First-principles data

added Ta atom in a-W$_{4}$N, relaxed from the largest voids, mean over sites / RPBE on r²SCAN geometries (remark: not checked against measurements; a learned potential made the glass) / heat of solution relative to bulk Ta: 0.42 eV
tetragonal NbAl$_{3}$ in I4/mmm, No. 139, substitutional rhenium impurity at the niobium site / r2SCAN (remark: not checked against measurements) / heat of solution of rhenium (references: bulk Re and bulk Nb): 1.21 eV
tetragonal TiAl$_{3}$ in I4/mmm, No. 139, substitutional bismuth impurity at the aluminum site, the lowest of the inequivalent sites / r2SCAN (remark: not checked against measurements) / heat of solution of bismuth (references: bulk Bi and bulk Al): 1.42 eV
Pd2Si in P-62m, He trapped at a vacancy of Si, the lowest of the inequivalent Si sites, He next to 9 Pd, including the vacancy's formation, He taken from He gas, removed Si referred to the pure element / r²SCAN+rVV10 on rescaled r²SCAN geometries (remark: not checked against measurements) / solution energy E$_{sol}$ excluding zero-point energy: 3.77 eV / solution energy E$_{sol}$ with r²SCAN ZPE: 3.83 eV
cubic AuAl$_{2}$ in Fm$\bar{3}$m, No. 225, substitutional lithium impurity at the gold site / PBEsol on r²SCAN geometries (remark: not checked against measurements) / heat of solution of lithium (references: bulk Li and bulk Au): 2.37 eV
tetragonal WSi$_{2}$ in I4/mmm, No. 139, substitutional rhodium impurity at the silicon site, rich limits set by the pure elements or spontaneous vacancies, ignoring other compounds / PBEsol on r²SCAN geometries (remark: not checked against measurements; may not be converged with the cell's size) / heat of solution of bulk rhodium at the W-rich limit: 1.58 eV / heat of solution of bulk rhodium at the Si-rich limit: 2.24 eV
trigonal Ni$_{2}$Al$_{3}$ in P$\bar{3}$m1, No. 164, substitutional palladium impurity at the nickel site, rich limits set by the pure elements or spontaneous vacancies, ignoring other compounds / optB86b-vdW on r²SCAN geometries (remark: not checked against measurements) / heat of solution of bulk palladium at the Ni-rich limit: -0.17 eV / heat of solution of bulk palladium at the Al-rich limit: -1.71 eV
tetragonal TiAlN$_{2}$ in I4$_{1}$/amd, No. 141, interstitial chromium atom, an ordered alloy / PBEsol on r²SCAN geometries (remark: not checked against measurements) / heat of solution of Cr from bulk chromium: 8.16 eV
an extra Ir atom in hydrogenated amorphous carbon (a-C:H) with 36% H, charge 0, mean over cells' lowest sites / HSE06 on r²SCAN geometries (remark: not checked against measurements; the glass is a bond-switching model; charge or spin leaves the guest in some cells) / dissolution energy with respect to a free Ir atom: -4.53 eV
MoP in P-6m2, Ir on P's site / r2SCAN (remark: not checked against measurements) / heat of solution of iridium (references: bulk Ir and bulk P): 4.01 eV
cubic HfN in Fm$\bar{3}$m, No. 225, interstitial iodine atom, most stable site, I takes a site of N and pushes that atom out, I next to 6 Hf and 12 N, host N displaced off the lattice sites, I taken from HI with release of H2 / r2SCAN (remark: not checked against measurements; the lowest interstitial has a host atom off its site, which may take a high barrier to reach; the small cell strains the interstitial, raising its energy) / solution energy E$_{sol}$ excluding zero-point energy: 14.26 eV / ZPE-corrected solution energy: 14.29 eV
added W atom in a-GeS$_{2}$, charge +1, Fermi level at mid-gap, mean over cells' lowest sites / PBEsol on r²SCAN geometries (remark: not checked against measurements; a learned potential made the glass; charge or spin leaves the guest in some cells; the guest binds to a flaw of the glass in some cells; an electronic state is unsure) / heat of solution relative to bulk W: -0.46 eV / dissolution energy with respect to a free W atom: -9.60 eV